Computed values

Q: What does LC-ωPBE-D3(BJ)/SMD//B3LYP-D4 give for the aqueous cleavage of the Si-O bond of Si(OSi(OH)3)(OH)2-OSi(OH)3 (a cluster model of SiO2) by HF2⁻ (3 extra explicit H2O, [etchant] = 1 M, associative pathway) (remark: this method missed its lab check; the change with temperature is unreliable)?
A: The log10 of the Eyring rate per bond in s⁻¹ (80 °C, 1 mol/L of etchant) is 5.5.

Task: estimate the ωB97M-V//ωB97X-D3(BJ) result for the gas-phase dissociation ZrCl2(OtBu)⁺ → ZrCl2⁺ + OtBu (remark: not checked against measurements).
Answer: dissociation energy at 0 K 5.64 eV